With PBE+D3(BJ), we obtain for a neutral Li interstitial in GaSe [P-6m2] (under -0.75% of biaxial strain in the (0001) plane, 32-atom cell) a maximum change in position of a host atom of 0.162 Å.